First-principles data

ordered TiPdCuGa0.5Al0.25In0.25 (#121); r2SCAN meta-GGA; density of electronic states g(E) within roughly 0.4 eV on either side of the Fermi level 0.457 states/eV per atom
Ag1 Co9 Cu2 (#2), biaxially strained by -1.5% in the (001) plane; HSE06 hybrid DFT; density of electronic states g(E) within roughly 0.4 eV on either side of the Fermi level 0.295 states/eV per atom; spin polarization ratio near the Fermi energy -28.51 %; maximum local spin moment 2.207 μ_B; energy difference ΔE with respect to the unstrained lattice 3.305 meV per atom; avg. in-plane stress (+ = tension) -2.753 GPa
Ge3 Hf5 (#193), P = 16 GPa; MVS; density of electronic states g(E) within roughly 0.4 eV on either side of the Fermi level 0.391 states/eV per atom
CaCu2O3 (Pmmn), +1% biaxial strain in the (001) plane; DFT-LDA; density of electronic states g(E) within roughly 0.4 eV on either side of the Fermi level 0.286 states/eV per atom
B1 Cr2 (#70), biaxially strained by +3.6% in the (001) plane; HSE06 hybrid DFT; density of electronic states g(E) within roughly 0.4 eV on either side of the Fermi level 0.498 states/eV per atom; energy difference ΔE with respect to the unstrained lattice 48.93 meV per atom; avg. in-plane stress (+ = tension) 22.57 GPa
Al7 Cu2 Nb2 Ta1 (#8); r2SCAN meta-GGA; density of electronic states g(E) within roughly 0.4 eV on either side of the Fermi level 0.506 states/eV per atom
Ta2Pt2S6TeSe (Cm); r2SCAN meta-GGA; density of electronic states g(E) within roughly 0.4 eV on either side of the Fermi level 0.334 states/eV per atom
Co2 Mn1 Pt1 (#47); DFT (PBEsol); density of electronic states g(E) within roughly 0.4 eV on either side of the Fermi level 1.437 states/eV per atom; maximum local spin moment 1.860 μ_B
FeIr3 (Pm-3m), +2.25% biaxial strain in the (111) plane, other dimensions held; BEEF-vdW; density of electronic states g(E) within roughly 0.4 eV on either side of the Fermi level 1.115 states/eV per atom; maximum local spin moment 2.688 μ_B
Pd4 Tl3 (#148); DFT (PBEsol); density of electronic states g(E) within roughly 0.4 eV on either side of the Fermi level 0.388 states/eV per atom; Hill shear modulus 24.30 GPa; polycrystalline Young's modulus (Hill) 67.89 GPa; C11 154.4 GPa; C12 110.6 GPa; C13 65.40 GPa
IrAlO4 (I41md), +2% uniaxial strain along [110]; DFT (PBEsol); density of electronic states g(E) within roughly 0.4 eV on either side of the Fermi level 0.346 states/eV per atom; energy difference ΔE with respect to the unstrained lattice 1.863 meV per atom; σ (uniaxial, tension positive) 3.278 GPa
As1 Ge3 Mo1 V1 (#8); DFT (PBEsol); density of electronic states g(E) within roughly 0.4 eV on either side of the Fermi level 0.393 states/eV per atom
Hg2 Mg1 Pb3 Te6 (#65), P = 4 GPa; DFT (PBEsol); density of electronic states g(E) within roughly 0.4 eV on either side of the Fermi level 0.277 states/eV per atom
Co3 Ge1 Hf2 (#194); DFT-LDA; density of electronic states g(E) within roughly 0.4 eV on either side of the Fermi level 0.914 states/eV per atom
C20H16Br4InS8Se8 (P-1), at 1 GPa; rVV10; density of electronic states g(E) within roughly 0.4 eV on either side of the Fermi level 0.066 states/eV per atom
ordered Ta0.5Nb0.5C (#12); r2SCAN meta-GGA; density of electronic states g(E) within roughly 0.4 eV on either side of the Fermi level 0.329 states/eV per atom